Calculated properties

tetragonal CaMn$_4$Ge$_6$(001) [I$\bar{4}$2m, #121], 8.7 Å film by hybrid DFT (HSE06) → electronic density of states near the Fermi level (within about 0.2 eV) 0.380 states/eV per atom, DOS spin polarization near E$_F$ -34.64 %, largest on-site spin moment 3.535 μB
V2RhPd2 [I4/mmm], (110) surface, 7.6 Å film by DFT (PBEsol) → electronic density of states near the Fermi level (within about 0.2 eV) 1.220 states/eV per atom
monoclinic Ru$_2$Rh$_3$Pt$_4$(100) [C2/m, #12], 5.5 Å film by DFT (PBEsol) → electronic density of states near the Fermi level (within about 0.2 eV) 1.473 states/eV per atom
tetragonal MnNi$_2$Cu(100) [I4/mmm, #139], 3.6 Å film by DFT (PBEsol) → electronic density of states near the Fermi level (within about 0.2 eV) 1.015 states/eV per atom, DOS spin polarization near E$_F$ -25.11 %, largest on-site spin moment 3.737 μB
tetragonal Zr$_2$PdH$_2$ [I4/mmm, #139] by DFT (PBEsol) → electronic density of states near the Fermi level (within about 0.2 eV) 0.606 states/eV per atom
CaPd$_4$In$_2$, (100)-cut slab, about 8 Å thick (on the ordered crystal's own axes), with Ga for the outermost In by DFT (PBEsol) (remark: doubtful) → electronic density of states near the Fermi level (within about 0.2 eV) 0.501 states/eV per atom
orthorhombic Ti$_2$CrCN$_2$(001) [Immm, #71], 13.3 Å film by DFT (r2SCAN) → electronic density of states near the Fermi level (within about 0.2 eV) 0.295 states/eV per atom, DOS spin polarization near E$_F$ -0.62 %, largest on-site spin moment 2.324 μB
Y5PtAu4 [P4/mmm], (101) surface, 3.5 Å film by HSE12s → electronic density of states near the Fermi level (within about 0.2 eV) 1.171 states/eV per atom
triclinic Ni$_8$SnAs$_2$(100) [P$\bar{1}$, #2], 8.2 Å film by HSE12s → electronic density of states near the Fermi level (within about 0.2 eV) 0.417 states/eV per atom
tetragonal TaPt$_2$(110) [I4/mmm, #139], 7.2 Å film by DFT (PBEsol) → electronic density of states near the Fermi level (within about 0.2 eV) 0.559 states/eV per atom
SrRh$_2$Zn, (11$\bar{2}$0)-cut slab, about 11 Å thick (on the ordered crystal's own axes) by hybrid DFT (HSE06) → electronic density of states near the Fermi level (within about 0.2 eV) 0.478 states/eV per atom
tetragonal Ni$_4$InSn$_6$(001) [I$\bar{4}$2m, #121], 14.1 Å film by hybrid DFT (HSE06) → electronic density of states near the Fermi level (within about 0.2 eV) 0.326 states/eV per atom
RhAl3 [P63/mmc], (0001) surface, 7.7 Å film by hybrid DFT (HSE06) → electronic density of states near the Fermi level (within about 0.2 eV) 0.463 states/eV per atom
orthorhombic V$_5$Co [Cmmm, #65] by DFT (LDA) → electronic density of states near the Fermi level (within about 0.2 eV) 0.969 states/eV per atom
Ir2In3, (0001) film, about 11 Å thick, with Zn for the outermost In by DFT (r2SCAN) → electronic density of states near the Fermi level (within about 0.2 eV) 0.423 states/eV per atom
tetragonal Pd$_5$Zn$_4$Al(110) [P4/mmm, #123], 6.6 Å film by DFT (r2SCAN) → electronic density of states near the Fermi level (within about 0.2 eV) 0.373 states/eV per atom